{"formula": "monoclinic strontium lanthanum indium telluride Sr₂LaInTe₄", "sg": "P2/m", "case": "Se_Te center (next to 2 In, 1 La and 3 Sr), 1 out of 16", "xc": "r2SCAN", "ΔE_sub [eV]": -0.49}